Computed values

| Compound | Symmetry | Theory | Remark | E_f [eV atom⁻¹] |
|---|---|---|---|---|
| Ba2SnPbTi4O12 | Amm2 | rSCAN | doubtful: it includes the strain energy of another functional's geometry | -2.99 |
| KBiPb | Imma | r2SCAN | doubtful: the k-mesh, or the interpolation on it, may be too coarse | -0.36 |
| Be3ZnSTeSe2 | Cm | MACE-MPA-0+D3(BJ) (machine-learned potential) | - | -0.64 |
| ordered Si0.125Ge0.875 | R3 | revTPSS | doubtful: it includes the strain energy of another functional's geometry | 0.11 |
| ordered In0.5Ga0.5N | P3m1 | PET-MAD-S 1.6 (machine-learned potential) | - | -0.32 |
| SnGeSi2O8 | C2 | TPSS | doubtful: it includes the strain energy of another functional's geometry | -2.18 |
| TiSiN2O | Cc | PBE | - | -1.70 |
| TiTa2AlC2 | P3m1 | PET-MAD-S 1.6 (machine-learned potential) | - | -0.78 |